Task: estimate the PBEsol result for the band of the antisymmetric C-H stretch of CH3 bonded to Si (4 modes per cell) at the reacting site after the step O-H* + SiMe3(OEt) → O-SiMe2(OEt)* + CH4 on amorphous SiO2 with 4.1 OH per nm² (1.5 nm² cell) (remark: not checked against measurements; one small patch, and a learned potential made the glass; the product may have lower forms).
Answer: absolute IR intensity A per cell (E-field perpendicular to the surface) 3.7 km/mol